Calculated properties

orthorhombic Cs₂PtI₃F₃ [#42] by DFT (PBEsol) (remark: doubtful: the gap is so narrow that the bands may be inverted) => hole mass (harmonic mean over directions) 0.413 m_e
orthorhombic Ba₂SrTi₃O₉ [#65], +2.4% uniaxial strain along [100] by DFT (r2SCAN) => hole mass (harmonic mean over directions) 1.212 m_e, energy relative to the unstrained cell 6.226 meV/atom, uniaxial stress, positive in tension 6.844 GPa
rhombohedral Mg₆ZnO₇ [#166], +1.6% uniaxial strain along [0001], other dimensions held by DFT (PBE) => hole mass (harmonic mean over directions) 1.557 m_e, energy relative to the unstrained cell 2.351 meV/atom, uniaxial stress, positive in tension 5.189 GPa
orthorhombic LiCuZrS₃ [#63] by DFT-LDA (remark: doubtful) => hole mass (harmonic mean over directions) 0.475 m_e
monoclinic CdSn₂O₃ [#12], -2.4% uniaxial strain along [010] by DFT (r2SCAN) => hole mass (harmonic mean over directions) 1.458 m_e, energy relative to the unstrained cell 5.092 meV/atom, uniaxial stress, positive in tension -3.869 GPa
tetragonal ScGaAlN₃ [#107] by mBJ => hole mass (harmonic mean over directions) 0.431 m_e
cubic Sr₂HfPbO₆ [#225] by LAK => hole mass (harmonic mean over directions) 1.300 m_e
Al2AsSb [P3m1] by DFT (PBEsol) (remark: doubtful: the gap is so narrow that the bands may be inverted) => hole mass (harmonic mean over directions) 0.219 m_e
SnGeSiN4 [Cm], -1% biaxial strain in the (001) plane by DFT (PBEsol) => hole mass (harmonic mean over directions) 0.646 m_e, energy relative to the unstrained cell 3.834 meV/atom, mean in-plane stress, positive in tension -5.738 GPa
bütschliite K₂CaC₂O₆, -1% biaxial strain in the (0001) plane by SCAN (remark: doubtful) => hole mass (harmonic mean over directions) 2.200 m_e
ScCu3In2O6 [C2/m], -2.25% uniaxial strain along [100] by DFT (PBE) (remark: doubtful) => hole mass (harmonic mean over directions) 3.210 m_e
triclinic In₂Al₂SbPAs₂ [#1], P1 order with 67% unlike pairs by DFT (r2SCAN) => hole mass (harmonic mean over directions) 0.398 m_e, energy relative to the Pm order -1.790 meV/atom